Simulation summary

r2SCAN meta-GGA predicts that Pt3PdTe8 [#12] has a lattice constant a of 10.85 Å, a b-axis lattice constant of 8.105 Å and a c of 8.863 Å. DFT (PBEsol) gives MnNi5 [#65] a lattice constant a of 3.484 Å, a b-axis lattice constant of 10.47 Å, a c of 3.504 Å, a density of 9.050 g/cm3, a mean NN distance of 2.452 Å and a minimum interatomic distance of 2.431 Å. r2SCAN meta-GGA predicts that La2Ni3MnSi4 [#115] has a lattice constant a of 4.079 Å, a c of 9.969 Å, a density of 6.218 g/cm3, a mean NN distance of 2.544 Å and an average distance from Ni to its 4 nearest neighbors of 2.381 Å. r2SCAN+D3(BJ) predicts that an As atom occupying a Te lattice site (As_{Te}) in Ga4TeS3 [#156] (site fraction 1/4) has a lattice constant a of 3.655 Å, a c of 15.99 Å, an average of the 3 shortest interatomic distances from the doping site of 2.412 Å and a relative change in mean atomic volume of -2.232 %. r2SCAN meta-GGA gives Rb substituting for K in K2ScRuO6 [Fm-3m] (1 in 8) a lattice constant a of 7.965 Å, an average of the 12 shortest interatomic distances from the doping site of 2.838 Å and a relative change in mean atomic volume of 0.506 %. HSE06 hybrid DFT predicts that a S atom occupying an O lattice site (S_{O}) (site 1 of 2) in MgMn2SnO6 [#146] (site fraction 1/24) has a lattice constant a of 5.199 Å, a c of 14.16 Å, an average of the 4 shortest interatomic distances from the doping site of 2.316 Å and a relative change in mean atomic volume of 2.904 %. r2SCAN meta-GGA predicts that a Na atom occupying a Sr lattice site (Na_{Sr}) in SrCa3O4 [#221] (site fraction 1/4) has a lattice constant a of 4.868 Å, an average of the 6 shortest interatomic distances from the doping site of 2.430 Å and a relative change in mean atomic volume of -2.039 %. r2SCAN meta-GGA gives Ag3Cu2 [#139] a lattice constant a of 2.823 Å and a c of 18.77 Å.